DFT results

Ni₃Cu₃Sn₂ (Pmmm); WC (remark: doubtful: it includes the strain energy of another functional's geometry); E_f: 0.0 eV/atom
Hf₄Mo₃ (C2/m); PET-OMat-S (machine-learned potential); E_f: 0.0 eV/atom
Nb₂SSeTe₂ (P3m1), P3m1 order with 4% unlike pairs; vdW-DF3-opt1 (remark: doubtful: it includes the strain energy of another functional's geometry); E_f: -0.7 eV/atom
BaAlCuS3 (Cmcm); WC; E_f: -1.2 eV/atom